We ran HSE06 on AgAl2Au (P4mm, tetragonal) (remark: doubtful: the cell and its end members may not have kept one structure) and found that its mixing energy relative to AuAl and AgAl in the P4/nmm structure is 6.148 meV/atom.